DFT results

HSE run on Na9Li4Fe3Zr3Ti5O27 (P1) finished: theoretical least direct gap = 3.33 eV
HSE run on WMoN4 (P-6m2) finished: theoretical least direct gap = 1.50 eV